[r²SCAN+rVV10] hexafluoroacetylacetone (enol) adsorbed on bare α-quartz SiO2(0001), closed by siloxane bridges, coverage 0.70 per nm², intact (remark: not checked against measurements): electronic adsorption energy ΔE_ads, exothermic negative = -0.57 eV